## orthorhombic potassium yttrium copper sulfide (KY$_2$CuS$_4$) [Cmcm]
r2SCAN shifted to the HSE06 gap results
refractive index at long wavelengths: 2.35
electronic permittivity: 5.52
refractive index at 589 nm: 2.50
birefringence at long wavelengths: 0.128
birefringence at 589 nm: 0.158
onset of direct absorption at 1 per μm: 2.33 eV

## rhombohedral Ag-In-Bi compound AgIn$_2$Bi [R3m]
HSE06 results
calculated band gap with spin-orbit coupling: 0.00 eV

## cubic strontium manganese zirconium oxide (Sr$_2$MnZrO$_6$) [Fm$\bar{3}$m]
r2SCAN+U results
highest NQR line (O): 1.02 MHz

## monoclinic iridium indium boride (Ir$_6$InB$_5$) [C2/m]
r2SCAN results
electrons per atom (filled shells, B 2p): 2.5
band centre from the Fermi level (filled shells, B 2p): -5.34 eV

## GaC3H7S2 [P-1]
r2SCAN+rVV10 shifted to the HSE06 gap results
refractive index at long wavelengths: 1.86
electronic permittivity: 3.46
refractive index at 589 nm: 1.90
birefringence at long wavelengths: 0.107
birefringence at 589 nm: 0.114
Abbe number: 34

## ZnB12H12 [P-1]
r2SCAN+rVV10 results
hole mass (at 16° from [1−1−1]): 3.6 m_e
hole mass (at 15° from the normal to the ac plane): 7.1 m_e
hole mass (at 15° from a): 12 m_e

## Ba3Gd4O9 [R32]
r2SCAN results
mean Bader basin volume (Ba): 26.0 Å³
mean Bader basin volume (Gd): 15.1 Å³
mean Bader basin volume (O): 16.1 Å³

## monoclinic Y$_4$Sb$_2$AsTe [P2/m]
r2SCAN+rVV10 results
elastic constant (C44): 61.1 GPa
elastic constant (C55): 61.1 GPa
elastic constant (C66): 46.9 GPa
elastic constant (C15): -21.2 GPa
elastic constant (C25): 21.4 GPa
elastic constant (C35): 0.8 GPa

## cubic cobalt manganese sulfide (CoMn$_5$S$_8$) [F$\bar{4}$3m]
r2SCAN results
magnetisation: 0.37 T
spin polarisation at Fermi level: 100 %

## monoclinic La-Pd-Sn compound La$_3$Pd$_2$Sn$_4$ [C2/m]
r2SCAN results
plasma frequency: 2.48 eV
rms Fermi velocity: 3.61 ×10⁵ m/s
resistivity times mean free path: 31.4 ×10⁻¹⁶ Ω m²
lowest plasma frequency: 1.60 eV
highest plasma frequency: 3.00 eV
resistivity times mean free path along best axis: 23.8 ×10⁻¹⁶ Ω m²

## monoclinic Hf-Co-Zn compound Hf$_4$Co$_2$Zn$_5$ [P2/m]
r2SCAN results
states at the Fermi level per eV per atom of its element (Hf 5d): 0.86
states at the Fermi level per eV per atom of its element (Co 3d): 0.43
states at the Fermi level per eV per atom of its element (Zn 3d): 0.015

## CsC2AsH6Se2 [C2/c]
r2SCAN results
calculated least direct gap: 2.76 eV

## orthorhombic potassium lithium oxide (KLiO) [Cmce]
r2SCAN results
quadrupole coupling size (Li): 0.610 MHz
highest NQR line (Li): 0.309 MHz
field gradient Vzz (O): 4.02 ×10²¹ V/m²
field gradient's asymmetry (O): 0.20
quadrupole coupling size (O): 2.49 MHz
highest NQR line (O): 0.741 MHz

## orthorhombic calcium indium silicide (Ca$_2$InSi$_2$) [Cmmm]
r2SCAN results
elastic constant (C11): 123 GPa
elastic constant (C12): 22.5 GPa
elastic constant (C13): 33.7 GPa
elastic constant (C22): 72.4 GPa
elastic constant (C23): 29.9 GPa
elastic constant (C33): 80.1 GPa

## monoclinic Ba-Rh-Pd compound Ba$_{12}$RhPd$_5$ [C2/m]
r2SCAN+rVV10 results
field gradient Vzz (Rh): -0.79 ×10²¹ V/m²
field gradient's asymmetry (Rh): 0.05

## monoclinic Ni(BF$_4$)F [C2/c]
r2SCAN+U results
Neel temperature: 14 K
mean field temperature: 43 K
Curie Weiss temperature: -43 K
magnon bandwidth: 11 meV
fastest magnon speed: 5.8 km/s
slowest magnon speed: 0.41 km/s